First-principles data

We ran optB88-vdW on the (11-20) surface of BaSrPt2Ga2 (P-3m1) (6.5 Å film) and found that its density of states within about 0.2 eV of the Fermi level is 0.586 states/eV per atom.
We ran r2SCAN+SOC on the (110) surface of CaZr4Zn5 (P4/mmm) (7.1 Å film) and found that its density of states within about 0.2 eV of the Fermi level is 0.927 states/eV per atom.
We ran r2SCAN meta-GGA on trigonal Ti-Nb-Al compound Ti2NbAl3(11-20) surface (P-3m1) (4.5 Å thick) and found that its density of states within about 0.2 eV of the Fermi level is 0.971 states/eV per atom.
We ran DFT (PBEsol) on trigonal Ta-Mo compound Ta2Mo (P-3m1) and found that its density of states within about 0.2 eV of the Fermi level is 0.960 states/eV per atom, its shear modulus (Hill average) is 56.54 GPa, its Young's modulus (Hill average) is 156.8 GPa, its elastic constant C11 is 301.0 GPa, its elastic constant C12 is 186.9 GPa and its elastic constant C13 is 199.0 GPa.
We ran DFT-LDA on the (110) surface of MnAl4 (I4/m) (8.8 Å film) and found that its density of states within about 0.2 eV of the Fermi level is 0.589 states/eV per atom, its spin polarisation near the Fermi level is -5.69 % and its largest spin moment on one atom is 1.696 μB.
When monoclinic Co-Cu-Al compound CoCu2Al4(1 1 0) surface (C2/m) (7.9 Å thick) is calculated with DFT-LDA, the density of states within about 0.2 eV of the Fermi level is 0.534 states/eV per atom.
We ran rVV10 on a sheet of monoclinic magnesium scandium bromide MgSc2Br6 (C2/m) (number of layers: 2) and found that its density of states within about 0.2 eV of the Fermi level is 0.684 states/eV per atom.
We ran DFT-LDA on tetragonal Ta-Nb-W compound TaNb2W3(1 1 0) surface (P4/mmm) (9.1 Å thick) and found that its density of states within about 0.2 eV of the Fermi level is 0.807 states/eV per atom.
We ran DFT (PBEsol) on tetragonal yttrium tin selenide Y5SnSe4(1 0 0) surface (I4/m) (18.3 Å thick) (remark: doubtful) and found that its density of states within about 0.2 eV of the Fermi level is 0.375 states/eV per atom.
When monoclinic Ba-Au-Ag compound Ba4AuAg2 (C2/m) is calculated with HSE06 hybrid DFT, the density of states within about 0.2 eV of the Fermi level is 0.630 states/eV per atom.
When orthorhombic Mg-Mn-Zn compound MgMnZn6 (Amm2) is calculated with BEEF-vdW, the density of states within about 0.2 eV of the Fermi level is 0.355 states/eV per atom, the spin polarisation near the Fermi level is -24.48 % and the largest spin moment on one atom is 2.937 μB.
We ran r2SCAN meta-GGA on orthorhombic hafnium vanadium phosphide HfV2P(1 1 0) surface (Cmcm) (12.6 Å thick) and found that its density of states within about 0.2 eV of the Fermi level is 0.633 states/eV per atom.